DFT results

amino-functionalized HfO2(001) (monoclinic phase, μ-NH2 coverage 3.8/nm², μ-OH coverage 3.8/nm²), reaction Mo(CO)6 → MoC6O6* (in which its C bonds to the surface's O), 1.06 nm² surface unit cell
functional: rev-vdW-DF2//r²SCAN+rVV10
remark: r2SCAN+rVV10 missed its lab check on barriers; the slab has a lower form
activation energy from the adsorbed state: 0.61 eV
transition-state energy relative to the separated reactants: 0.19 eV

amorphous Ta2O5 with 4.7 OH per nm², carrying the product of O-H* + Ru(acac)3 → O-Ru(acac)2* + Hacac, reaction Ru(acac)2* + H2 → RuH(acac)* + Hacac, 1.27 nm² cell
functional: HSE06-D3(BJ)//r²SCAN+rVV10
remark: not checked against measurements; a higher saddle may lie on the way; an unconfirmed saddle; one patch of a glass that a learned potential made; the slab has a lower form
activation energy from the adsorbed state: 1.42 eV

bare TiN(100), reaction Hf(MeCp)2Me2 → Hf(MeCp)2Me* + Me* (Hf(MeCp)2Me2 = dimethylbis(methylcyclopentadienyl)hafnium), 1.78 nm² cell
functional: r²SCAN+rVV10
remark: this method missed its lab check on barriers; from a constrained structure, not a true saddle; its electronic state is in doubt
activation energy from the adsorbed state: 1.13 eV
transition-state energy relative to the separated reactants: -0.10 eV

amorphous Si2N2O with 1.7 NH2, 3.4 OH and 3.4 NH per nm², reaction O-H* + Ru(PhEt)(Et-chd) → O-Ru(Et-chd)(PhEt·H)* (Ru(PhEt)(Et-chd) = (1-ethyl-1,4-cyclohexadiene)(ethylbenzene)ruthenium), 1.18 nm² cell
functional: rev-vdW-DF2//r²SCAN+rVV10
remark: r2SCAN+rVV10 missed its lab check on barriers; a higher saddle may lie on the way; a lower path may exist; an unconfirmed saddle; crowded by its periodic images; its edge-sharing tetrahedra may be unusually reactive; one patch of a glass that a learned potential made; the slab has a lower form
activation energy from the adsorbed state: 1.51 eV
transition-state energy relative to the separated reactants: 0.67 eV

bare cubic-phase TaN(100) with a distortion, reaction Ru(acac)3 → C15H20O6Ru* + H* (by C-H scission, on the surface's metal atoms; Ru(acac)3 = tris(acetylacetonato)ruthenium), 1.54 nm² surface unit cell
functional: RPBE//r²SCAN+rVV10
remark: r2SCAN+rVV10 missed its lab check on barriers; crowded by its periodic images; its electronic state is in doubt; the adsorbed molecule has a nearly broken bond; the ideal slab's distortion is peculiar to this cell
activation energy from the adsorbed state: 0.92 eV

Cu2O(100) with 5.6 bridging OH per nm² (a model of copper's native oxide), carrying the product of O-H* + Ru(EtCp)(NC4H4) → O-Ru(EtCp)* + pyrrole, reaction Ru(EtCp)* + H2 → RuH(EtCp)* + H* (with that H on an atom that held the fragment), 1.43 nm² cell
functional: rev-vdW-DF2//r²SCAN+rVV10
remark: not checked against measurements; a lower path may exist; the precursor's own reaction is doubtful
activation energy from the adsorbed state: 1.02 eV
transition-state energy relative to the separated reactants: 0.92 eV

wurtzite CoO(0001) with 5.7 bridging OH per nm² (a model of cobalt's native oxide), reaction C6H11O* + H2O → C6H12O + OH* at a full inhibitor layer of 3-hexyne (bound by hexyne + H* → C6H11*; 2.8 per nm²), 1.40 nm² cell
functional: rev-vdW-DF2//r²SCAN+rVV10
remark: r2SCAN+rVV10 missed its lab check on layers' densities and losses; a higher saddle may lie on the way; includes a rearrangement of the surface; the top comes before the co-reactant splits; this method nearly closes the oxide's gap
activation energy from the adsorbed state: 1.32 eV

low-cristobalite SiO2(101) carrying 4.9 surface-bound NH2 species per nm², reaction N-H* + RuCp2 → N-Ru(C5H5)* + CpH (RuCp2 = bis(cyclopentadienyl)ruthenium), 1.63 nm² surface unit cell
functional: HSE06-D3(BJ)//r²SCAN+rVV10
remark: r2SCAN+rVV10 missed its lab check on barriers; a higher saddle may lie on the way; the slab has a lower form; the surface is metastable, as it has a lower form
activation energy from the adsorbed state: 2.72 eV
transition-state energy relative to the separated reactants: 1.87 eV

bare Co(0001), reaction [C6H17N2Si]* + Ru(EtCp)2 → EtCp* + [C6H17N2Si]Ru(EtCp)* (Ru(EtCp)2 = bis(ethylcyclopentadienyl)ruthenium) at a full inhibitor layer of bis(dimethylamino)dimethylsilane (bound by SiMe2(NMe2)2 → SiC6H17N2* + ½ H2; 0.7 per nm²), 1.47 nm² cell
functional: rev-vdW-DF2//r²SCAN+rVV10
remark: not checked against measurements; from a constrained structure, not a true saddle
activation energy from the adsorbed state: 2.32 eV

Si(110) surface with each topmost Si atom capped by one hydrogen atom, reaction Si-H* + Si3H8 → Si-SiH3* + SiH3(SiH3), 1.25 nm² surface unit cell
functional: optB88-vdW//r²SCAN+rVV10
remark: r2SCAN+rVV10 missed its lab check on barriers
activation energy from the adsorbed state: 2.48 eV
transition-state energy relative to the separated reactants: 1.99 eV

Si0.5Ge0.5(100)-(2×1), with one H on each dimer atom, reaction Ge-H* + MoF6 → Ge-F* + MoHF5, 1.22 nm² cell
functional: optB88-vdW//r²SCAN+rVV10
remark: r2SCAN+rVV10 missed its lab check on barriers; a higher saddle may lie on the way; an electron probably moves on adsorption; one random arrangement of the alloy; the path was followed in a higher electronic state
activation energy from the adsorbed state: 1.02 eV

bare W(110), reaction C5H7N2* + H2O → IMe + OH* at a full inhibitor layer of 1,3-dimethylimidazol-2-ylidene (bound by IMe → C5H7N2* + ½ H2; 3.4 per nm²), 1.48 nm² cell
functional: optB88-vdW//r²SCAN+rVV10
remark: r2SCAN+rVV10 missed its lab check on layers' densities and losses; other bonds change too
activation energy from the adsorbed state: 0.55 eV
transition-state energy relative to the separated reactants: 0.17 eV
reaction energy to the adsorbed products, relative to the separated reactants: -0.69 eV
reaction energy to the fully separated products, referenced to the separated reactants: 0.95 eV
E_des of the gaseous product: 1.64 eV

clean C54-TiSi2(001) surface, reaction Ru(EtCp)(dmpd) → C14H19Ru* + H* (by C-H scission; Ru(EtCp)(dmpd) = (2,4-dimethylpentadienyl)(ethylcyclopentadienyl)ruthenium), 1.57 nm² surface unit cell
functional: RPBE//r²SCAN+rVV10
remark: r2SCAN+rVV10 missed its lab check on barriers; a higher saddle may lie on the way; the adsorbed molecule has a nearly broken bond; the slab has a lower form
activation energy from the adsorbed state: 0.75 eV

clean Ru(10-10) surface, reaction Ru(EtCp)2 → C14H17Ru* + H* (by C-H scission; Ru(EtCp)2 = bis(ethylcyclopentadienyl)ruthenium), 0.92 nm² surface unit cell
functional: r²SCAN+rVV10
remark: this method missed its lab check on barriers; crowded by its periodic images; its electronic state is in doubt; r2SCAN+rVV10's magnetism here may be an artefact; the adsorbed molecule has a nearly broken bond
activation energy from the adsorbed state: 0.31 eV

amorphous Si3N4 with 4.3 NH2 and 4.3 NH per nm², reaction N-H* + Rh(acac)3 → N-Rh(acac)2* + Hacac (Rh(acac)3 = tris(acetylacetonato)rhodium), 2.33 nm² cell
functional: ωB97M-V//r²SCAN+rVV10
remark: r2SCAN+rVV10 missed its lab check on barriers; a lower path may exist; its edge-sharing tetrahedra may be unusually reactive; one patch of a glass that a learned potential made; the slab has a lower form
activation energy from the adsorbed state: 1.64 eV
transition-state energy relative to the separated reactants: 0.46 eV

(0001) facet of hexagonal La2O3 bearing 10.0 hydroxyl (OH) groups per square nanometer, reaction O-H* + HfCp(NMe2)3 → O-Hf(NMe2)3* + CpH (HfCp(NMe2)3 = (cyclopentadienyl)tris(dimethylamido)hafnium), 1.20 nm² surface unit cell
functional: ωB97M-V//r²SCAN+rVV10
remark: r2SCAN+rVV10 missed its lab check on barriers; a lower path may exist; includes a rearrangement of the surface; other bonds change too; the slab has a lower form; the surface has many forms, and lower ones may exist
activation energy from the adsorbed state: 0.69 eV

non-crystalline Al2O3 with an areal fluorine density of 7.2 atoms nm⁻², reaction Hf(OtBu)4 → Hf(OtBu)3* + OtBu* (Hf(OtBu)4 = tetrakis(tert-butoxo)hafnium), 2.22 nm² surface unit cell
functional: HSE06-D3(BJ)//r²SCAN+rVV10
remark: r2SCAN+rVV10 missed its lab check on barriers; a higher saddle may lie on the way; an unconfirmed saddle; includes a rearrangement of the surface; one patch of a glass that a learned potential made; the slab has a lower form
activation energy from the adsorbed state: 0.25 eV

OH-terminated a-MoO3 (4.1 OH/nm²) as a model for molybdenum native oxide, reaction C4H12NSi* + H2O → C4H13NOSi + H* at a full inhibitor layer of bis(dimethylamino)dimethylsilane (bound by SiMe2(NMe2)2 + H* → SiC4H12N* + C2H7N; 2.0 per nm²), 1.46 nm² surface unit cell
functional: HSE06-D3(BJ)//r²SCAN+rVV10
remark: r2SCAN+rVV10 missed its lab check on layers' densities and losses; from a constrained structure, not a true saddle; one patch of a glass that a learned potential made
activation energy from the adsorbed state: 0.75 eV
transition-state energy relative to the separated reactants: -0.07 eV

amorphous WO3 with 4.1 OH per nm² (a model of tungsten's native oxide), carrying the product of O-H* + Mo(MeCp)(CO)2(NO) → O-Mo(CO)2(NO)* + MeCpH, reaction Mo(CO)2(NO)* + H2 → MoH(CO)2(NO)* + H* (with that H on an atom that held the fragment), 1.46 nm² surface unit cell
functional: HSE06-D3(BJ)//r²SCAN+rVV10
remark: not checked against measurements; a lower path may exist; includes a rearrangement of the surface; one patch of a glass that a learned potential made; the path was followed in a higher electronic state; the precursor's own reaction is doubtful
activation energy from the adsorbed state: 1.60 eV

clean Ta(110) surface, reaction Ru(EtCp)2 → C14H17Ru* + H* (by C-H scission; Ru(EtCp)2 = bis(ethylcyclopentadienyl)ruthenium), 1.23 nm² surface unit cell
functional: r²SCAN+rVV10
remark: this method missed its lab check on barriers; the adsorbed molecule has a nearly broken bond
activation energy from the adsorbed state: 1.03 eV

clean Rh(111) surface, reaction MoF6 → MoF5* + F*, 0.99 nm² surface unit cell
functional: r²SCAN+rVV10
remark: this method missed its lab check on barriers; r2SCAN+rVV10's magnetism here may be an artefact
activation energy from the adsorbed state: 0.32 eV
transition-state energy relative to the separated reactants: -1.26 eV

clean TiC(100), reaction RuCp2 → Ru(C5H5)* + C5H5* (RuCp2 = bis(cyclopentadienyl)ruthenium), 1.21 nm² surface unit cell
functional: r²SCAN+rVV10
remark: this method missed its lab check on barriers; a lower path may exist; a structure isn't fully relaxed; the path was followed in a higher electronic state
activation energy from the adsorbed state: 2.18 eV
transition-state energy relative to the separated reactants: 1.49 eV

bare Pt(111), reaction C6H17N2Si* → CH2* + C5H15N2Si* at a full inhibitor layer of bis(dimethylamino)dimethylsilane (bound by SiMe2(NMe2)2 → SiC6H17N2* + ½ H2; 1.2 per nm²), 1.67 nm² cell
functional: RPBE//r²SCAN+rVV10
remark: r2SCAN+rVV10 missed its lab check on layers' densities and losses
activation energy: 1.29 eV

clean Cu(111) surface, reaction Mo(PhEt)2 → C16H19Mo* + H* (by C-H scission; Mo(PhEt)2 = bis(ethylbenzene)molybdenum), 1.48 nm² surface unit cell
functional: RPBE//r²SCAN+rVV10
remark: r2SCAN+rVV10 missed its lab check on barriers; crowded by its periodic images; the adsorbed molecule is an ion; the path was followed in a higher electronic state; the saddle may be that of another motion
activation energy from the adsorbed state: 2.18 eV

hydroxylated monoclinic ZrO2(-111), with 4.5 bridging OH per nm², carrying the product of Ru(chd)(CO)3 → Ru(chd)(CO)2* + CO, reaction Ru(chd)(CO)2* + H2 → Ru(chd)(CO)2(H2) (which leaves the surface), 1.33 nm² surface unit cell
functional: ωB97M-V//r²SCAN+rVV10
remark: not checked against measurements
activation energy from the adsorbed state: 0.81 eV
transition-state energy relative to the separated reactants: 0.67 eV
reaction energy to the adsorbed products, relative to the separated reactants: 0.11 eV
reaction energy to the fully separated products, referenced to the separated reactants: 0.83 eV
E_des of the gaseous product: 0.72 eV